Calculations on Ag2In2SeTe3 (Pm) (Pm order with 58% unlike pairs) with PBEsol yield a heat of formation of -0.2 eV/atom. With PBEsol, we obtain for antiperovskite Ni3GaC a crystallographic density Dx of 8.214 g cm⁻³, an avg. NN distance rNN of 2.022 Å, an a of 3.735 Å and an avg. NN distance at the Ni site (2 neighbors) of 1.868 Å.